Computed values

Formula & Symmetry & System & Functional & Remark & out-of-plane strain normal to (001) [%] \\
\hline
UNiP₂ & P4/nmm & under biaxial strain of +0.5% in the (001) plane & DFT-PBEsol & - & -0.630 \\
Nb₈Au & I4/mmm & under biaxial strain of -2% in the (001) plane & DFT-r2SCAN & - & 2.270 \\
Sc₄Au₃Cu & P4/mmm & under biaxial strain of +1.5% in the (001) plane & DFT-r2SCAN & - & -1.526 \\
Sc3IrZn2 & I4/mmm & +2% biaxial strain in the (001) plane & DFT-r2SCAN & - & -1.865 \\
Y₅NiSe₄ & I4/m & under biaxial strain of +0.8% in the (001) plane & DFT-r2SCAN & - & -0.264 \\
CaLaIr₄As₄ & P4/mmm & under biaxial strain of +1.5% in the (001) plane & DFT-r2SCAN & - & -1.859 \\
MgFePd₆ & P4/mmm & under biaxial strain of +2% in the (001) plane & DFT-PBEsol & - & -2.832 \\
Ag₅F₄I & I4/m & under biaxial strain of +1.5% in the (001) plane & DFT-HSE06 & - & -1.412 \\
LaCrCl₂F₄ & I4/mmm & under biaxial strain of +2% in the (001) plane & DFT-PBEsol & - & -0.360 \\
YTi₂N₃ & I4/mmm & under biaxial strain of +2% in the (001) plane & DFT-r2SCAN & - & -0.996 \\
GeSiC & I-4m2 & -1.5% biaxial strain in the (001) plane & DFT-r2SCAN & - & 1.430 \\
Ta₃Cu₅ & P4/mmm & under biaxial strain of +2.4% in the (001) plane & DFT-r2SCAN & - & -3.997 \\
VMo₈ & I4/mmm & under biaxial strain of +1.6% in the (001) plane & DFT-r2SCAN & - & -1.018 \\
Hg₂Zn₃Te₅ & I4̄m2 & under biaxial strain of +1.5% in the (001) plane & DFT-r2SCAN & - & -1.856 \\
Pb₄MnSe₂Te₃ & I4mm & under biaxial strain of -2.4% in the (001) plane & DFT-HSE06 & not the ground state & 0.390 \\
Fe3CoMnNi & P4mm & +0.8% biaxial strain in the (001) plane & DFT-PBEsol & - & -1.226 \\
BaCrS2 & P4/nmm & +3% biaxial strain in the (001) plane & DFT-PBEsol & - & -0.973 \\
Pt₄Ag₂InGa & P4/mmm & under biaxial strain of +2% in the (001) plane & DFT-r2SCAN & - & -2.618 \\
TbCuAs₂ & P4/nmm & under biaxial strain of +0.75% in the (001) plane & DFT-PBEsol & - & -0.706 \\
LaPtIn₄Ga₂ & P4/mmm & under biaxial strain of -3% in the (001) plane & DFT-r2SCAN & - & 3.139 \\
MnNi₅Fe₂ & I4/mmm & under biaxial strain of -2% in the (001) plane & DFT-PBEsol & - & 2.041 \\
Tl₂SeCl₄Br₂ & I4/mmm & under biaxial strain of -3% in the (001) plane & DFT-HSE06 & - & 2.689 \\
TbMnSb2 & P4/nmm & -1.2% biaxial strain in the (001) plane & DFT-PBEsol & - & 1.133 \\
TiAl3-type Pd₃In & - & under biaxial strain of -2% in the (001) plane & DFT-r2SCAN & - & 3.053 \\
Be₂Cd₃SSe₄ & I4̄m2 & under biaxial strain of +1.5% in the (001) plane & DFT-HSE06 & - & -1.602 \\
SrCu2O2 & I41/amd & -1% biaxial strain in the (001) plane & DFT-r2SCAN & - & 0.724 \\
HfTiIr₄Zn₂ & I4̄m2 & under biaxial strain of +0.8% in the (001) plane & DFT-r2SCAN & - & -1.103 \\
PtRhCo₈ & P4/m & under biaxial strain of +1% in the (001) plane & DFT-r2SCAN & - & -1.311 \\
CdHg4Se5 & I-4 & -1.5% biaxial strain in the (001) plane & DFT-r2SCAN & - & 2.242 \\
Pd₆SbTe₂ & I4mm & under biaxial strain of -1% in the (001) plane & DFT-r2SCAN & - & 1.239 \\
Mn₃Ir & I4/mmm & under biaxial strain of +1.2% in the (001) plane & DFT-PBEsol & - & -1.158 \\
USbBi & P4/nmm & under biaxial strain of +3.6% in the (001) plane & DFT-PBEsol & - & -1.870 \\